Computed values

MgAl in R-3m was studied in DFT-PBE, where its N(E) within ~0.2 eV of E<sub>F</sub> equals 0.386 states/eV per atom and its ⟨v<sub>F</sub>⟩ equals 12.85 10⁵ m/s.
Within LAK, GeTa<sub>4</sub>C<sub>4</sub>Sn in P3m1 is found to have a N(E) within ~0.2 eV of E<sub>F</sub> of 0.259 states/eV per atom.
L12 VPd<sub>3</sub> was studied in SCAN, where its N(E) within ~0.2 eV of E<sub>F</sub> equals 1.161 states/eV per atom, its ⟨v<sub>F</sub>⟩ equals 2.456 10⁵ m/s, its spin polarisation of the electronic states near the Fermi level equals 82.61 % and its largest on-site spin moment equals 1.618 Bohr magnetons.
InBNAs in P3m1 was studied in PW91, where its N(E) within ~0.2 eV of E<sub>F</sub> equals 0.267 states/eV per atom.
Within WC, PtSn4 in Ccce is found to have a N(E) within ~0.2 eV of E<sub>F</sub> of 0.315 states/eV per atom.
Co<sub>3</sub>Ni<sub>4</sub>Cu<sub>3</sub> in P3m1 was studied in DFT (r2SCAN), where its N(E) within ~0.2 eV of E<sub>F</sub> equals 0.735 states/eV per atom, its spin polarisation of the electronic states near the Fermi level equals -58.97 % and its largest on-site spin moment equals 2.003 Bohr magnetons.
TaNiGe<sub>2</sub> in I4/mmm was studied in DFT-PBE, where its N(E) within ~0.2 eV of E<sub>F</sub> equals 0.908 states/eV per atom and its ⟨v<sub>F</sub>⟩ equals 2.657 10⁵ m/s.
mackinawite (ferrous sulfide) was studied in rVV10, where its N(E) within ~0.2 eV of E<sub>F</sub> equals 0.550 states/eV per atom and its ⟨v<sub>F</sub>⟩ equals 2.976 10⁵ m/s.
NbTi2Si2Ge in P2/m was studied in rSCAN, where its N(E) within ~0.2 eV of E<sub>F</sub> equals 0.463 states/eV per atom.
NbW<sub>2</sub>Al<sub>6</sub> in C222 was studied in rSCAN, where its N(E) within ~0.2 eV of E<sub>F</sub> equals 0.719 states/eV per atom.
Within PW91, In<sub>3</sub>AlN<sub>2</sub>Sb<sub>2</sub> in Pmm2 (-2.4% uniaxial strain along [010], other dimensions held) is found to have a N(E) within ~0.2 eV of E<sub>F</sub> of 0.353 states/eV per atom.
CsCl-type CaHg was studied in PBE+D3, where its N(E) within ~0.2 eV of E<sub>F</sub> equals 0.573 states/eV per atom, its ⟨v<sub>F</sub>⟩ equals 7.835 10⁵ m/s, its Hill-averaged shear modulus G<sub>H</sub> equals 23.27 GPa, its polycrystalline Young's modulus (Hill) equals 58.41 GPa, its C<sub>11</sub> equals 62.27 GPa and its C<sub>12</sub> equals 28.49 GPa.
Within LAK, HfTi<sub>2</sub>TaSi<sub>4</sub> in Pmmm (at 4 GPa) is found to have a N(E) within ~0.2 eV of E<sub>F</sub> of 0.506 states/eV per atom.
In experiments on Sm (rhombohedral, R-3m), the ordered moment is 0.1 μB (for Sm). Within DFT-PBE, Sm in P63/mmc is found to have a N(E) within ~0.2 eV of E<sub>F</sub> of 7.018 states/eV per atom, a ⟨v<sub>F</sub>⟩ of 0.691 10⁵ m/s, a spin polarisation of the electronic states near the Fermi level of 82.29 % and a largest on-site spin moment of 5.716 Bohr magnetons.
In the lab, Cd (P63/mmc) shows a shear modulus of 24 GPa (polycrystal, 298 K). In the lab, Cd (hexagonal, P63/mmc) shows a Young's modulus of 55.2 GPa. Cd in Fm-3m was studied in PBE+D3(BJ), where its N(E) within ~0.2 eV of E<sub>F</sub> equals 0.380 states/eV per atom, its Hill-averaged shear modulus G<sub>H</sub> equals 5.56 GPa, its polycrystalline Young's modulus (Hill) equals 16.13 GPa, its C<sub>11</sub> equals 80.70 GPa, its C<sub>12</sub> equals 42.70 GPa and its C<sub>44</sub> equals 1.61 GPa.
PbZrSe3 in R3m was studied in optB88-vdW, where its N(E) within ~0.2 eV of E<sub>F</sub> equals 0.178 states/eV per atom.
Within DFT-PBEsol, L12 Ag3Au in Pm-3m is found to have a N(E) within ~0.2 eV of E<sub>F</sub> of 0.307 states/eV per atom.
Within PW91, ScV<sub>2</sub>N<sub>2</sub>Br in P-6m2 (+4.5% uniaxial strain along [1-100], other dimensions held) is found to have a N(E) within ~0.2 eV of E<sub>F</sub> of 0.869 states/eV per atom, an E(ε) − E(0) of 20.04 meV per atom and a σ<sub>uniaxial</sub> (tensile > 0) of 10.14 GPa.
CoAuCuIn in F-43m was studied in DFT (LDA), where its N(E) within ~0.2 eV of E<sub>F</sub> equals 0.677 states/eV per atom, its ⟨v<sub>F</sub>⟩ equals 4.517 10⁵ m/s, its spin polarisation of the electronic states near the Fermi level equals -18.42 % and its largest on-site spin moment equals 0.409 Bohr magnetons.
TaNbP2 in Pmm2 (+1% uniaxial strain along [100]) was studied in DFT (r2SCAN), where its N(E) within ~0.2 eV of E<sub>F</sub> equals 0.162 states/eV per atom.
Within DFT-PBE, Cu<sub>2</sub>AuAl in Fm-3m is found to have a N(E) within ~0.2 eV of E<sub>F</sub> of 0.267 states/eV per atom and a ⟨v<sub>F</sub>⟩ of 12.27 10⁵ m/s.
Within DFT-PBE, WMoGeSi<sub>3</sub> in Amm2 (+2% uniaxial strain along [100]) (remark: doubtful) is found to have a N(E) within ~0.2 eV of E<sub>F</sub> of 0.109 states/eV per atom.
Within DFT-PBE, SrAlP in P4/nmm (on the lattice of SrSnP) is found to have a N(E) within ~0.2 eV of E<sub>F</sub> of 0.206 states/eV per atom.
cobalt monosilicide (CoSi) in Pnma was studied in DFT-PBE, where its N(E) within ~0.2 eV of E<sub>F</sub> equals 0.423 states/eV per atom, its spin polarisation of the electronic states near the Fermi level equals -17.38 % and its largest on-site spin moment equals 0.317 Bohr magnetons.
CuAl in Pm-3m was studied in DFT-PBE, where its N(E) within ~0.2 eV of E<sub>F</sub> equals 0.349 states/eV per atom.
TaNbO<sub>4</sub> in Cmmm was studied in DFT-PBE, where its N(E) within ~0.2 eV of E<sub>F</sub> equals 0.485 states/eV per atom.
Within MS2, ZrNi in P-6m2 (at 7.5 GPa) is found to have a N(E) within ~0.2 eV of E<sub>F</sub> of 0.571 states/eV per atom.
Within DFT (r2SCAN), Zr<sub>2</sub>MoRu<sub>3</sub>Si<sub>3</sub> in Amm2 (-1% uniaxial strain along [100]) is found to have a N(E) within ~0.2 eV of E<sub>F</sub> of 0.554 states/eV per atom, an E(ε) − E(0) of 0.673 meV per atom and a σ<sub>uniaxial</sub> (tensile > 0) of -1.455 GPa.
Within DFT (LDA), beta-iron monoboride in Pnma (no spin) is found to have a N(E) within ~0.2 eV of E<sub>F</sub> of 1.298 states/eV per atom and a ΔE relative to the FM-initialized calculation of 73.15 meV per Fe atom.
Within RPBE, Heusler Ru<sub>2</sub>FeSi (on the lattice of Ru2GeSi) (remark: doubtful) is found to have a N(E) within ~0.2 eV of E<sub>F</sub> of 0.597 states/eV per atom.
MgSn<sub>2</sub>Cd<sub>2</sub>S<sub>5</sub> in Imm2 (-0.8% biaxial strain in the (010) plane) was studied in DFT-PBEsol, where its N(E) within ~0.2 eV of E<sub>F</sub> equals 0.130 states/eV per atom, its E(ε) − E(0) equals 1.523 meV per atom and its average in-plane stress (σ<sub>xx</sub> + σ<sub>yy</sub>)/2 (tensile > 0) equals -1.345 GPa.
Within PW91, Sr<sub>2</sub>MnFeO<sub>6</sub> in P4/mmm (+1.6% biaxial strain in the (100) plane, other dimensions held) is found to have a N(E) within ~0.2 eV of E<sub>F</sub> of 0.224 states/eV per atom, a spin polarisation of the electronic states near the Fermi level of 38.31 %, a largest on-site spin moment of 3.118 Bohr magnetons, an E(ε) − E(0) of 6.782 meV per atom and an average in-plane stress (σ<sub>xx</sub> + σ<sub>yy</sub>)/2 (tensile > 0) of 5.542 GPa.